Relaxed structures from a DFT study of Ag at the coincidence interface of Cu(111) with two sheets of 2H-MoS2

They can include metastable forms and reference structures, such as a clean host or a free molecule. Learned potentials proposed many of the starting structures, and made any amorphous part.

A slab (AgCu114Mo24S48), relaxed in r2SCAN+rVV10 with the first 31 atoms held:
187
Lattice="-10.0695 4.3602 0 1.2587 -10.9005 0 0 0 34.94" pbc="T T F"
S -2.632 -4.004 15.807
S -2.005 -9.453 15.914
S -7.037 -7.276 15.914
S -3.888 -6.866 15.863
S -0.783 -6.52 15.862
S -8.925 -4.73 15.922
S -5.735 -4.347 15.862
S -7.665 -1.822 15.914
S -4.483 -1.485 15.863
S -1.377 -1.145 15.862
S -9.595 0.7 15.863
S -6.408 1.083 15.93
Cu -3.868 -6.247 18.131
Cu -1.297 -6.195 18.132
Cu -5.197 -4.064 18.132
Cu -2.632 -4.004 18.092
Cu -0.071 -3.953 18.131
Cu -3.956 -1.811 18.131
Cu -1.401 -1.752 18.132
Cu -2.593 -8.385 18.217
Cu -6.429 -6.229 18.224
Cu -8.876 -1.819 18.224
Cu -6.445 -1.847 18.217
Cu -7.65 0.378 18.24
Cu -5.176 0.36 18.24
Cu -2.66 0.397 18.224
Cu -6.398 2.511 18.24
Cu -8.927 2.581 18.217
Cu 1.121 -10.511 18.276
Cu -0.075 -8.361 18.276
Cu -7.684 -4.04 18.276
Ag -4.73 0.354 4.54
S -3.681 -8.733 6.502
S -0.533 -8.366 6.513
S -8.71 -6.555 6.516
S -5.57 -6.18 6.516
S -2.424 -5.816 6.517
S -7.464 -3.648 6.516
S -4.31 -3.283 6.514
S -1.157 -2.92 6.517
S -9.352 -1.105 6.516
S -6.197 -0.736 6.502
S -3.055 -0.373 6.503
S -8.089 1.807 6.513
Mo -2.005 -9.459 8.067
Mo -7.031 -7.276 8.073
Mo -3.892 -6.906 8.079
Mo -0.751 -6.551 8.074
Mo -8.928 -4.74 8.073
Mo -5.784 -4.365 8.074
Mo -2.63 -4.001 8.075
Mo -7.674 -1.832 8.078
Mo -4.521 -1.461 8.068
Mo -1.366 -1.103 8.079
Mo -9.551 0.711 8.074
Mo -6.407 1.079 8.067
S -3.682 -8.732 9.63
S -0.538 -8.371 9.63
S -8.711 -6.555 9.634
S -5.568 -6.181 9.634
S -2.426 -5.819 9.635
S -7.465 -3.645 9.634
S -4.312 -3.276 9.631
S -1.157 -2.917 9.635
S -9.348 -1.107 9.634
S -6.199 -0.737 9.63
S -3.052 -0.373 9.63
S -8.083 1.805 9.63
S -3.911 -6.929 12.728
S -0.731 -6.565 12.73
S -5.8 -4.371 12.73
S -2.632 -4.004 12.681
S -4.525 -1.435 12.728
S -1.365 -1.077 12.73
S -9.529 0.71 12.729
S -2.006 -9.441 12.758
S -7.047 -7.285 12.759
S -8.926 -4.731 12.772
S -7.653 -1.828 12.758
S -6.408 1.083 12.765
Mo -3.686 -8.723 14.315
Mo -0.539 -8.362 14.322
Mo -8.715 -6.553 14.321
Mo -5.572 -6.182 14.294
Mo -2.429 -5.817 14.25
Mo -7.452 -3.638 14.321
Mo -4.303 -3.273 14.251
Mo -1.164 -2.923 14.25
Mo -9.345 -1.102 14.294
Mo -6.191 -0.731 14.315
Mo -3.047 -0.369 14.294
Mo -8.087 1.802 14.316
Cu -5.134 -6.909 20.229
Cu -2.609 -6.903 20.197
Cu -0.106 -6.898 20.249
Cu -6.402 -4.747 20.249
Cu -3.885 -4.742 20.153
Cu -1.37 -4.721 20.153
Cu -5.155 -2.577 20.197
Cu -2.646 -2.553 20.153
Cu -0.137 -2.534 20.197
Cu -8.937 -0.358 20.229
Cu -3.898 -0.387 20.229
Cu -1.392 -0.369 20.249
Cu -1.365 -9.09 20.275
Cu -7.675 -6.903 20.276
Cu -8.927 -4.731 20.317
Cu -7.671 -2.561 20.276
Cu -6.416 -0.384 20.253
Cu -7.677 1.822 20.253
Cu -5.137 1.81 20.253
Cu -2.632 -5.456 22.24
Cu -3.89 -3.289 22.24
Cu -1.384 -3.283 22.239
Cu -0.122 -9.834 22.318
Cu -3.881 -7.638 22.276
Cu -1.379 -7.639 22.289
Cu -7.659 -5.46 22.319
Cu -5.136 -5.458 22.272
Cu -0.13 -5.45 22.271
Cu -8.937 -3.274 22.319
Cu -6.407 -3.282 22.29
Cu -7.682 -1.095 22.292
Cu -5.156 -1.116 22.276
Cu -2.64 -1.12 22.27
Cu -0.12 -1.106 22.289
Cu -8.938 1.087 22.276
Cu -6.411 1.078 22.287
Cu -3.894 1.064 22.292
Cu -7.658 3.265 22.292
Cu -2.636 -8.383 24.339
Cu -6.401 -6.193 24.346
Cu -3.888 -6.194 24.327
Cu -1.383 -6.193 24.33
Cu -5.15 -4.013 24.33
Cu -2.637 -4.016 24.315
Cu -0.125 -4.01 24.327
Cu -8.94 -1.826 24.346
Cu -6.419 -1.834 24.339
Cu -3.898 -1.845 24.326
Cu -1.378 -1.842 24.33
Cu -5.158 0.337 24.338
Cu -2.64 0.331 24.345
Cu -7.676 0.35 24.338
Cu -8.925 2.528 24.339
Cu -6.406 2.525 24.338
Cu 1.144 -10.559 24.354
Cu -0.124 -8.379 24.354
Cu -7.672 -4.01 24.354
Cu -1.381 -9.113 26.391
Cu -7.668 -6.925 26.391
Cu -5.15 -6.927 26.386
Cu -2.637 -6.93 26.381
Cu -0.125 -6.925 26.388
Cu -8.932 -4.746 26.395
Cu -6.412 -4.744 26.388
Cu -3.896 -4.746 26.375
Cu -1.381 -4.744 26.375
Cu -7.678 -2.562 26.392
Cu -5.16 -2.566 26.382
Cu -2.64 -2.567 26.375
Cu -0.12 -2.563 26.381
Cu -8.935 -0.38 26.386
Cu -6.419 -0.385 26.387
Cu -3.901 -0.392 26.385
Cu -1.38 -0.389 26.388
Cu -7.671 1.797 26.387
Cu -5.155 1.79 26.387
Cu -0.124 -9.835 28.428
Cu -3.898 -7.654 28.424
Cu -1.384 -7.654 28.424
Cu -7.674 -5.472 28.429
Cu -5.155 -5.472 28.421
Cu -2.641 -5.472 28.416
Cu -0.127 -5.47 28.421
Cu -8.937 -3.291 28.429
Cu -6.418 -3.291 28.425
Cu -3.9 -3.293 28.416
Cu -1.384 -3.292 28.416
Cu -7.679 -1.11 28.426
Cu -5.161 -1.114 28.424
Cu -2.643 -1.115 28.421
Cu -0.123 -1.112 28.424
Cu -8.935 1.071 28.424
Cu -6.418 1.068 28.426
Cu -3.901 1.064 28.426
Cu -7.673 3.249 28.426

A slab (AgCu114Mo24S48), relaxed in r2SCAN+rVV10 with the first 31 atoms held:
187
Lattice="-10.0695 4.3602 0 1.2587 -10.9005 0 0 0 34.94" pbc="T T F"
S -2.632 -4.004 15.807
S -2.005 -9.453 15.914
S -7.037 -7.276 15.914
S -3.888 -6.866 15.863
S -0.783 -6.52 15.862
S -8.925 -4.73 15.922
S -5.735 -4.347 15.862
S -7.665 -1.822 15.914
S -4.483 -1.485 15.863
S -1.377 -1.145 15.862
S -9.595 0.7 15.863
S -6.408 1.083 15.93
Cu -3.868 -6.247 18.131
Cu -1.297 -6.195 18.132
Cu -5.197 -4.064 18.132
Cu -2.632 -4.004 18.092
Cu -0.071 -3.953 18.131
Cu -3.956 -1.811 18.131
Cu -1.401 -1.752 18.132
Cu -2.593 -8.385 18.217
Cu -6.429 -6.229 18.224
Cu -8.876 -1.819 18.224
Cu -6.445 -1.847 18.217
Cu -7.65 0.378 18.24
Cu -5.176 0.36 18.24
Cu -2.66 0.397 18.224
Cu -6.398 2.511 18.24
Cu -8.927 2.581 18.217
Cu 1.121 -10.511 18.276
Cu -0.075 -8.361 18.276
Cu -7.684 -4.04 18.276
Ag -2.63 -4.013 4.573
S -3.681 -8.735 6.513
S -0.531 -8.371 6.513
S -8.714 -6.551 6.513
S -5.574 -6.195 6.509
S -2.42 -5.834 6.506
S -7.457 -3.648 6.513
S -4.315 -3.28 6.506
S -1.156 -2.916 6.506
S -9.336 -1.106 6.509
S -6.197 -0.738 6.513
S -3.051 -0.369 6.51
S -8.083 1.803 6.513
Mo -2.002 -9.455 8.071
Mo -7.04 -7.283 8.071
Mo -3.895 -6.917 8.071
Mo -0.737 -6.552 8.071
Mo -8.924 -4.737 8.071
Mo -5.779 -4.379 8.07
Mo -2.63 -4.01 8.08
Mo -7.66 -1.832 8.071
Mo -4.516 -1.462 8.071
Mo -1.375 -1.099 8.071
Mo -9.55 0.709 8.07
Mo -6.406 1.077 8.071
S -3.681 -8.731 9.63
S -0.531 -8.367 9.63
S -8.717 -6.553 9.63
S -5.572 -6.193 9.631
S -2.42 -5.829 9.631
S -7.454 -3.649 9.63
S -4.311 -3.282 9.631
S -1.16 -2.919 9.631
S -9.338 -1.105 9.631
S -6.194 -0.739 9.63
S -3.05 -0.371 9.63
S -8.086 1.801 9.63
S -3.911 -6.929 12.728
S -0.731 -6.565 12.73
S -5.8 -4.371 12.73
S -2.632 -4.005 12.681
S -4.525 -1.435 12.728
S -1.365 -1.078 12.73
S -9.53 0.71 12.728
S -2.006 -9.441 12.759
S -7.047 -7.285 12.759
S -8.925 -4.731 12.772
S -7.653 -1.828 12.758
S -6.408 1.082 12.765
Mo -2.429 -5.816 14.25
Mo -4.302 -3.274 14.25
Mo -1.164 -2.923 14.25
Mo -3.686 -8.723 14.315
Mo -0.539 -8.362 14.321
Mo -8.715 -6.553 14.321
Mo -5.572 -6.182 14.294
Mo -7.452 -3.638 14.321
Mo -9.346 -1.102 14.294
Mo -6.191 -0.732 14.315
Mo -3.047 -0.369 14.294
Mo -8.087 1.802 14.316
Cu -5.134 -6.909 20.229
Cu -2.609 -6.903 20.197
Cu -0.106 -6.898 20.249
Cu -6.402 -4.747 20.25
Cu -3.885 -4.742 20.153
Cu -1.371 -4.721 20.153
Cu -5.155 -2.578 20.197
Cu -2.646 -2.553 20.153
Cu -0.137 -2.534 20.197
Cu -8.937 -0.358 20.229
Cu -3.898 -0.387 20.229
Cu -1.392 -0.369 20.249
Cu -1.365 -9.089 20.275
Cu -7.675 -6.903 20.276
Cu -8.927 -4.731 20.317
Cu -7.671 -2.561 20.276
Cu -6.416 -0.384 20.253
Cu -7.677 1.822 20.253
Cu -5.137 1.81 20.253
Cu -2.632 -5.456 22.24
Cu -3.89 -3.289 22.24
Cu -1.384 -3.283 22.239
Cu -0.122 -9.834 22.318
Cu -3.881 -7.638 22.276
Cu -1.379 -7.639 22.289
Cu -7.659 -5.46 22.319
Cu -5.136 -5.458 22.272
Cu -0.131 -5.45 22.271
Cu -8.937 -3.274 22.319
Cu -6.407 -3.282 22.29
Cu -7.682 -1.095 22.292
Cu -5.156 -1.116 22.276
Cu -2.64 -1.12 22.271
Cu -0.121 -1.106 22.289
Cu -8.939 1.087 22.276
Cu -6.411 1.078 22.287
Cu -3.894 1.064 22.292
Cu -7.658 3.265 22.292
Cu -2.636 -8.383 24.339
Cu -6.401 -6.192 24.346
Cu -3.888 -6.194 24.327
Cu -1.383 -6.193 24.33
Cu -5.15 -4.013 24.33
Cu -2.637 -4.016 24.315
Cu -0.125 -4.01 24.327
Cu -8.94 -1.826 24.346
Cu -6.419 -1.833 24.339
Cu -3.898 -1.844 24.326
Cu -1.378 -1.842 24.33
Cu -5.158 0.337 24.338
Cu -2.64 0.331 24.345
Cu -7.676 0.35 24.338
Cu -8.925 2.528 24.339
Cu -6.406 2.525 24.338
Cu 1.144 -10.559 24.354
Cu -0.124 -8.379 24.354
Cu -7.672 -4.01 24.354
Cu -1.381 -9.112 26.391
Cu -7.668 -6.925 26.391
Cu -5.15 -6.927 26.386
Cu -2.637 -6.93 26.381
Cu -0.125 -6.925 26.388
Cu -8.932 -4.746 26.395
Cu -6.413 -4.744 26.388
Cu -3.896 -4.746 26.375
Cu -1.381 -4.744 26.375
Cu -7.678 -2.562 26.392
Cu -5.16 -2.566 26.382
Cu -2.64 -2.567 26.375
Cu -0.12 -2.563 26.381
Cu -8.936 -0.38 26.386
Cu -6.419 -0.385 26.387
Cu -3.901 -0.392 26.385
Cu -1.38 -0.389 26.388
Cu -7.671 1.797 26.387
Cu -5.155 1.79 26.387
Cu -0.125 -9.835 28.428
Cu -3.898 -7.654 28.424
Cu -1.384 -7.654 28.424
Cu -7.674 -5.472 28.429
Cu -5.156 -5.472 28.421
Cu -2.641 -5.472 28.416
Cu -0.127 -5.47 28.421
Cu -8.937 -3.291 28.429
Cu -6.418 -3.291 28.425
Cu -3.901 -3.293 28.416
Cu -1.384 -3.292 28.416
Cu -7.679 -1.109 28.426
Cu -5.161 -1.114 28.424
Cu -2.643 -1.115 28.421
Cu -0.123 -1.112 28.424
Cu -8.936 1.071 28.424
Cu -6.418 1.068 28.426
Cu -3.901 1.064 28.426
Cu -7.673 3.249 28.426

A slab (AgCu114Mo24S48), relaxed in r2SCAN+rVV10 with the first 31 atoms held:
187
Lattice="-10.0695 4.3602 0 1.2587 -10.9005 0 0 0 34.94" pbc="T T F"
S -2.632 -4.004 15.807
S -2.005 -9.453 15.914
S -7.037 -7.276 15.914
S -3.888 -6.866 15.863
S -0.783 -6.52 15.862
S -8.925 -4.73 15.922
S -5.735 -4.347 15.862
S -7.665 -1.822 15.914
S -4.483 -1.485 15.863
S -1.377 -1.145 15.862
S -9.595 0.7 15.863
S -6.408 1.083 15.93
Cu -3.868 -6.247 18.131
Cu -1.297 -6.195 18.132
Cu -5.197 -4.064 18.132
Cu -2.632 -4.004 18.092
Cu -0.071 -3.953 18.131
Cu -3.956 -1.811 18.131
Cu -1.401 -1.752 18.132
Cu -2.593 -8.385 18.217
Cu -6.429 -6.229 18.224
Cu -8.876 -1.819 18.224
Cu -6.445 -1.847 18.217
Cu -7.65 0.378 18.24
Cu -5.176 0.36 18.24
Cu -2.66 0.397 18.224
Cu -6.398 2.511 18.24
Cu -8.927 2.581 18.217
Cu 1.121 -10.511 18.276
Cu -0.075 -8.361 18.276
Cu -7.684 -4.04 18.276
Ag -2.221 -7.641 4.54
S -3.684 -8.723 6.503
S -0.542 -8.36 6.502
S -8.713 -6.547 6.516
S -5.575 -6.18 6.513
S -2.427 -5.82 6.503
S -7.455 -3.641 6.516
S -4.315 -3.267 6.517
S -1.17 -2.904 6.517
S -9.348 -1.093 6.513
S -6.209 -0.735 6.516
S -3.056 -0.37 6.513
S -8.097 1.807 6.516
Mo -2.007 -9.449 8.067
Mo -7.038 -7.277 8.073
Mo -3.893 -6.909 8.068
Mo -0.75 -6.546 8.067
Mo -8.922 -4.731 8.078
Mo -5.777 -4.363 8.074
Mo -2.638 -3.993 8.079
Mo -7.674 -1.827 8.073
Mo -4.529 -1.452 8.074
Mo -1.375 -1.088 8.074
Mo -9.566 0.722 8.074
Mo -6.419 1.081 8.078
S -3.685 -8.725 9.63
S -0.539 -8.362 9.63
S -8.713 -6.544 9.634
S -5.57 -6.183 9.631
S -2.427 -5.819 9.63
S -7.458 -3.642 9.634
S -4.314 -3.268 9.635
S -1.171 -2.905 9.635
S -9.353 -1.097 9.63
S -6.21 -0.732 9.634
S -3.056 -0.363 9.631
S -8.094 1.807 9.634
S -3.911 -6.928 12.728
S -0.731 -6.565 12.73
S -5.8 -4.371 12.731
S -2.632 -4.004 12.681
S -4.525 -1.434 12.729
S -1.366 -1.077 12.731
S -9.53 0.71 12.729
S -2.007 -9.441 12.758
S -7.047 -7.284 12.759
S -8.926 -4.731 12.771
S -7.654 -1.828 12.759
S -6.408 1.083 12.765
Mo -2.429 -5.817 14.25
Mo -3.686 -8.723 14.315
Mo -0.539 -8.362 14.321
Mo -8.716 -6.553 14.321
Mo -5.572 -6.181 14.294
Mo -7.452 -3.638 14.321
Mo -4.303 -3.274 14.25
Mo -1.164 -2.923 14.25
Mo -9.346 -1.102 14.294
Mo -6.191 -0.731 14.315
Mo -3.047 -0.369 14.295
Mo -8.088 1.802 14.316
Cu -5.134 -6.909 20.229
Cu -2.609 -6.903 20.197
Cu -0.106 -6.898 20.249
Cu -6.402 -4.747 20.249
Cu -3.885 -4.742 20.153
Cu -1.371 -4.721 20.153
Cu -5.155 -2.578 20.197
Cu -2.646 -2.553 20.153
Cu -0.137 -2.534 20.197
Cu -8.937 -0.358 20.229
Cu -3.898 -0.387 20.229
Cu -1.392 -0.369 20.249
Cu -1.365 -9.089 20.275
Cu -7.675 -6.904 20.276
Cu -8.927 -4.732 20.317
Cu -7.671 -2.561 20.276
Cu -6.416 -0.384 20.253
Cu -7.677 1.822 20.253
Cu -5.137 1.81 20.253
Cu -2.632 -5.456 22.24
Cu -3.89 -3.29 22.24
Cu -1.384 -3.283 22.239
Cu -0.122 -9.834 22.318
Cu -3.881 -7.639 22.276
Cu -1.379 -7.639 22.289
Cu -7.659 -5.46 22.319
Cu -5.136 -5.458 22.272
Cu -0.13 -5.45 22.271
Cu -8.937 -3.274 22.319
Cu -6.407 -3.282 22.29
Cu -7.682 -1.095 22.292
Cu -5.156 -1.116 22.276
Cu -2.64 -1.12 22.27
Cu -0.121 -1.106 22.289
Cu -8.939 1.087 22.276
Cu -6.411 1.078 22.286
Cu -3.894 1.063 22.292
Cu -7.658 3.265 22.292
Cu -2.636 -8.383 24.339
Cu -6.401 -6.193 24.346
Cu -3.888 -6.194 24.327
Cu -1.383 -6.193 24.33
Cu -5.15 -4.014 24.33
Cu -2.637 -4.016 24.315
Cu -0.125 -4.01 24.327
Cu -8.94 -1.826 24.346
Cu -6.419 -1.834 24.339
Cu -3.898 -1.845 24.326
Cu -1.378 -1.842 24.33
Cu -5.158 0.337 24.338
Cu -2.64 0.331 24.345
Cu -7.676 0.35 24.338
Cu -8.925 2.528 24.339
Cu -6.406 2.525 24.338
Cu 1.144 -10.56 24.354
Cu -0.124 -8.379 24.354
Cu -7.672 -4.011 24.354
Cu -1.381 -9.113 26.391
Cu -7.668 -6.925 26.391
Cu -5.15 -6.927 26.385
Cu -2.637 -6.93 26.381
Cu -0.125 -6.925 26.388
Cu -8.932 -4.746 26.395
Cu -6.412 -4.744 26.388
Cu -3.896 -4.746 26.375
Cu -1.381 -4.744 26.375
Cu -7.678 -2.562 26.391
Cu -5.16 -2.566 26.382
Cu -2.64 -2.568 26.375
Cu -0.12 -2.563 26.381
Cu -8.936 -0.38 26.386
Cu -6.419 -0.385 26.387
Cu -3.901 -0.392 26.385
Cu -1.38 -0.39 26.388
Cu -7.671 1.797 26.387
Cu -5.155 1.789 26.387
Cu -0.125 -9.835 28.428
Cu -3.898 -7.654 28.424
Cu -1.384 -7.654 28.424
Cu -7.674 -5.472 28.428
Cu -5.155 -5.472 28.421
Cu -2.641 -5.473 28.416
Cu -0.127 -5.47 28.421
Cu -8.937 -3.291 28.428
Cu -6.418 -3.291 28.425
Cu -3.901 -3.293 28.416
Cu -1.384 -3.292 28.416
Cu -7.679 -1.11 28.426
Cu -5.161 -1.114 28.424
Cu -2.643 -1.116 28.421
Cu -0.123 -1.113 28.424
Cu -8.936 1.07 28.424
Cu -6.418 1.068 28.426
Cu -3.901 1.064 28.426
Cu -7.673 3.249 28.426

A slab (Cu114Mo24S48), relaxed in r2SCAN+rVV10 with the first 31 atoms held:
186
Lattice="-10.0695 4.3602 0 1.2587 -10.9005 0 0 0 34.94" pbc="T T F"
S -2.632 -4.004 15.807
S -2.005 -9.453 15.914
S -7.037 -7.276 15.914
S -3.888 -6.866 15.863
S -0.783 -6.52 15.862
S -8.925 -4.73 15.922
S -5.735 -4.347 15.862
S -7.665 -1.822 15.914
S -4.483 -1.485 15.863
S -1.377 -1.145 15.862
S -9.595 0.7 15.863
S -6.408 1.083 15.93
Cu -3.868 -6.247 18.131
Cu -1.297 -6.195 18.132
Cu -5.197 -4.064 18.132
Cu -2.632 -4.004 18.092
Cu -0.071 -3.953 18.131
Cu -3.956 -1.811 18.131
Cu -1.401 -1.752 18.132
Cu -2.593 -8.385 18.217
Cu -6.429 -6.229 18.224
Cu -8.876 -1.819 18.224
Cu -6.445 -1.847 18.217
Cu -7.65 0.378 18.24
Cu -5.176 0.36 18.24
Cu -2.66 0.397 18.224
Cu -6.398 2.511 18.24
Cu -8.927 2.581 18.217
Cu 1.121 -10.511 18.276
Cu -0.075 -8.361 18.276
Cu -7.684 -4.04 18.276
S -3.679 -8.73 6.512
S -0.533 -8.367 6.512
S -8.714 -6.55 6.512
S -5.567 -6.187 6.512
S -2.421 -5.823 6.513
S -7.455 -3.643 6.512
S -4.308 -3.28 6.513
S -1.162 -2.917 6.513
S -9.343 -1.1 6.512
S -6.196 -0.737 6.512
S -3.05 -0.374 6.512
S -8.085 1.807 6.512
Mo -2.001 -9.457 8.069
Mo -7.036 -7.277 8.069
Mo -3.889 -6.914 8.07
Mo -0.742 -6.551 8.07
Mo -8.924 -4.733 8.069
Mo -5.777 -4.37 8.07
Mo -2.63 -4.007 8.071
Mo -7.665 -1.827 8.069
Mo -4.518 -1.463 8.07
Mo -1.371 -1.1 8.07
Mo -9.553 0.717 8.07
Mo -6.406 1.08 8.069
S -3.679 -8.731 9.627
S -0.532 -8.368 9.627
S -8.713 -6.55 9.627
S -5.568 -6.187 9.627
S -2.42 -5.825 9.628
S -7.456 -3.643 9.627
S -4.31 -3.28 9.628
S -1.161 -2.916 9.628
S -9.343 -1.1 9.627
S -6.197 -0.736 9.627
S -3.05 -0.373 9.627
S -8.084 1.807 9.627
S -3.911 -6.929 12.729
S -0.73 -6.565 12.731
S -5.8 -4.371 12.731
S -2.632 -4.005 12.682
S -4.525 -1.435 12.729
S -1.365 -1.077 12.731
S -9.529 0.71 12.729
S -2.006 -9.441 12.759
S -7.047 -7.285 12.759
S -8.925 -4.731 12.772
S -7.653 -1.828 12.759
S -6.408 1.082 12.766
Mo -3.686 -8.723 14.316
Mo -0.538 -8.362 14.322
Mo -8.715 -6.553 14.322
Mo -5.572 -6.182 14.295
Mo -2.429 -5.817 14.251
Mo -7.452 -3.638 14.322
Mo -4.302 -3.274 14.251
Mo -1.164 -2.923 14.251
Mo -9.345 -1.102 14.295
Mo -6.191 -0.732 14.316
Mo -3.047 -0.369 14.295
Mo -8.087 1.802 14.316
Cu -5.134 -6.909 20.229
Cu -2.609 -6.903 20.197
Cu -0.106 -6.898 20.249
Cu -6.402 -4.747 20.249
Cu -3.885 -4.742 20.153
Cu -1.37 -4.721 20.153
Cu -5.155 -2.578 20.197
Cu -2.645 -2.554 20.153
Cu -0.137 -2.535 20.197
Cu -8.937 -0.358 20.229
Cu -3.898 -0.387 20.229
Cu -1.392 -0.369 20.249
Cu -1.365 -9.09 20.275
Cu -7.675 -6.904 20.276
Cu -8.927 -4.732 20.318
Cu -7.671 -2.561 20.276
Cu -6.416 -0.384 20.253
Cu -7.677 1.821 20.253
Cu -5.137 1.81 20.253
Cu -2.632 -5.456 22.24
Cu -3.89 -3.29 22.239
Cu -1.384 -3.284 22.239
Cu -0.121 -9.834 22.318
Cu -3.881 -7.639 22.276
Cu -1.379 -7.639 22.289
Cu -7.659 -5.46 22.319
Cu -5.136 -5.458 22.272
Cu -0.13 -5.45 22.271
Cu -8.937 -3.274 22.319
Cu -6.407 -3.283 22.29
Cu -7.682 -1.095 22.292
Cu -5.156 -1.116 22.276
Cu -2.64 -1.121 22.27
Cu -0.12 -1.107 22.289
Cu -8.938 1.087 22.276
Cu -6.411 1.078 22.286
Cu -3.894 1.063 22.292
Cu -7.658 3.265 22.292
Cu -2.636 -8.383 24.338
Cu -6.4 -6.193 24.346
Cu -3.888 -6.195 24.327
Cu -1.383 -6.193 24.33
Cu -5.15 -4.014 24.33
Cu -2.637 -4.017 24.315
Cu -0.125 -4.01 24.327
Cu -8.94 -1.827 24.346
Cu -6.419 -1.834 24.339
Cu -3.898 -1.845 24.326
Cu -1.378 -1.842 24.33
Cu -7.676 0.35 24.338
Cu -5.157 0.337 24.338
Cu -2.64 0.33 24.345
Cu -8.925 2.528 24.339
Cu -6.406 2.525 24.338
Cu 1.144 -10.56 24.354
Cu -0.124 -8.379 24.354
Cu -7.671 -4.011 24.354
Cu -1.381 -9.113 26.39
Cu -7.668 -6.925 26.391
Cu -5.149 -6.927 26.386
Cu -2.637 -6.93 26.381
Cu -0.124 -6.926 26.388
Cu -8.932 -4.747 26.395
Cu -6.412 -4.744 26.388
Cu -3.895 -4.747 26.375
Cu -1.381 -4.745 26.375
Cu -7.678 -2.562 26.392
Cu -5.16 -2.566 26.382
Cu -2.64 -2.568 26.375
Cu -0.12 -2.564 26.381
Cu -8.935 -0.381 26.386
Cu -6.419 -0.386 26.387
Cu -3.901 -0.392 26.385
Cu -1.379 -0.39 26.387
Cu -7.671 1.796 26.387
Cu -5.155 1.789 26.387
Cu -0.124 -9.836 28.428
Cu -3.898 -7.654 28.424
Cu -1.384 -7.655 28.424
Cu -7.674 -5.472 28.429
Cu -5.155 -5.472 28.421
Cu -2.641 -5.473 28.416
Cu -0.127 -5.471 28.421
Cu -8.937 -3.292 28.429
Cu -6.418 -3.292 28.425
Cu -3.9 -3.294 28.416
Cu -1.383 -3.292 28.416
Cu -7.679 -1.11 28.426
Cu -5.161 -1.114 28.424
Cu -2.643 -1.116 28.421
Cu -0.123 -1.113 28.424
Cu -8.935 1.07 28.424
Cu -6.417 1.067 28.426
Cu -3.901 1.064 28.426
Cu -7.672 3.248 28.426
